Computed values

Task: estimate the r2SCAN+rVV10 result for the reaction Ga(CH3)2* → GaCH3* + CH3* (decomposition of an adsorbed fragment; the group's CH3 moves to a surface Al atom that is three or more bonds from its site, and its Ga atom bonds to a surface N atom that is two bonds from its site) at two bonded surface atoms (Al-H and N-Ga(CH3)2) on otherwise adsorbate-free AlN(10-10) surface (surface supercell of 1.23 nm²).
Answer: length of the new C-Al bond in the product 1.98 Å and length of the new Ga-N bond in the product 2.14 Å

Q: What does r2SCAN+rVV10 give for the ligand transfer F* + AlCl(CH3)2 → CH3* + AlFCl(CH3), which hands CH3 to a top Al atom (originally bonded to 5 F) on α-AlF3(11-20) (1.39 nm² cell)?
A: The length of the new C-Al bond in the product is 1.93 Å.

Task: estimate the r2SCAN+rVV10 result for the ligand transfer F* + B(CH3)3 → CH3* + BF(CH3)2, which hands CH3 to a top Al atom (originally bonded to 3 O and 3 F) on fluorinated α-Al2O3(0001) with 15.3×10¹⁴ F/cm² (cell area 1.37 nm²) (remark: a surface atom is also pulled from its site; the product has a lower form).
Answer: length of the new C-Al bond in the product 1.91 Å